Calculated properties

formula  symmetry  method  result
orthorhombic N2 Sc2 Ti1  No. 71  r2SCAN meta-GGA  density 4.25 g/cm³; energy relative to competing phases 121 meV per atom; cohesive energy 6.10 eV atom⁻¹; D(EF) 0.59 per eV per atom
orthorhombic Co1 Cu2 O6 Te1  No. 24  r2SCAN+U+rVV10  density 6.25 g/cm³; energy relative to competing phases 3 meV per atom
orthorhombic Ca1 In2 O4  No. 62  r2SCAN meta-GGA  density 6.30 g/cm³; energy relative to competing phases -23 meV per atom; cohesive energy 4.87 eV atom⁻¹
hexagonal Ca1 Ga1 Pd2  No. 194  r2SCAN meta-GGA  density 6.95 g/cm³; energy relative to competing phases 52 meV per atom; cohesive energy 4.04 eV atom⁻¹; D(EF) 0.39 per eV per atom